Calculated properties

When the reaction SiH2Cl2(g) → SiH2Cl* + Cl* (dissociative adsorption; SiH2Cl goes to the Ge atom and Cl to the Si atom) at the two atoms of one dimer (bare Si and bare Ge) on otherwise hydrogen-terminated Si(001) 2x1 surface (2.36 nm² cell) is calculated with r²SCAN+rVV10, the transition-state interatomic distance of the Si–Ge bond made in the reaction is 2.87 Å, the transition-state interatomic distance of the Cl–Si bond made in the reaction is 2.34 Å, the d(Si–Cl) at the TS (bond cleaved) is 2.21 Å and the lower bound on the magnitude of the imaginary frequency at the transition state is 61 cm⁻¹.